LiFeSn2O6 (R3, #146) by PBEsol (remark: not the ground state) → volume 11.2 Å^3/atom
Ba4N2HI (R-3m, #166), uniaxial strain ε = +1.5% along [0001] by r2SCAN+rVV10 → calculated VBM–CBM gap 1.38 eV
KHI2 (P6_3/mmc, #194) by rMGGAC → hole effective mass (harmonic mean over directions) 1.140 m0
ordered VSi0.75Ge0.25 (R3, #146) by HSE06 → formation energy from the elements -0.46 eV atom⁻¹
CsK2Cl3 (P-3m1, #164), keeping the CsK2Br3 lattice by N12 → calculated VBM–CBM gap 4.81 eV
2H-tantalum disulfide (P6_3/mmc, #194), uniaxial strain ε = +3% along [1-100] by rev-vdW-DF2 → near-Fermi-level density of states (DOS, window half-width ≈ 0.2 eV) 0.807 states/eV per atom, strain energy 9.605 meV atom⁻¹, uniaxial stress (tension positive) 5.343 GPa
Cu3Al5 (Amm2, #38) by PBEsol → electrical resistivity at 300 K 8.4 micro-ohm cm
K2Ba2BiSb (P-4m2, #115), -1.5% biaxial strain parallel to (100) by r2SCAN → unit-cell parameter c 16.37 angstrom, calculated density 4.028 g/cm³, mean distance to the closest neighbouring atom 3.556 angstrom, shortest center-to-vertex distance in the Sb coordination polyhedron 3.540 angstrom, longest Sb–X distance (X = first-shell neighbor) 3.590 angstrom, strain along the (100) plane normal 1.273 %
SrMg2P2O8 (R-3, #148) by r2SCAN+D4 → me* 0.44 m0
Ca2AgY (P4mm, #99) by HSE06 → calculated VBM–CBM gap 0.00 eV
Ba2Bi2O2Se3 (C2/m) by PBEsol → formation energy from the elements -1.56 eV atom⁻¹
NaRuO3 (P2_1/m, #11) by r2SCAN → volume 11.8 Å^3/atom